First-principles data

r²SCAN gives In₂AlP₂As in Cm a lattice constant a of 13.64 Å, a lattice constant b of 4.105 Å, a lattice constant c of 5.823 Å, a density of 4.425 g/cm³, a mean distance to the nearest neighbour of 2.448 Å and a β of the conventional cell of 115.1 °.

SevenNet-l3i5 (machine-learned potential) gives TiCu2Al in Pm-3m a shear modulus (Hill average) of 22.97 GPa, a Young's modulus (Hill average) of 64.75 GPa, a highest zone-centre vibration of the computed cell of 304.4 cm⁻¹, an energy relative to the Fm-3m order of 82.25 meV/atom and a Poisson's ratio (Hill average) of 0.409.

GGA-PBEsol predicts that SrCaTi₂N₄ in P4mm has a formation energy of -1.5 eV/atom.

BEEF-vdW gives InBPSb in P3m1 an elastic Debye temperature of 341.6 K.